Simulation summary

Ti5Os2 (R-3m); DFT (r2SCAN); Os-site Vzz -0.91 ×10²¹ V/m²; electric field gradient asymmetry η at the osmium nucleus 0.00; abs(CQ) for Os 18.8 MHz; maximum osmium nuclear quadrupole resonance (NQR) frequency 9.42 MHz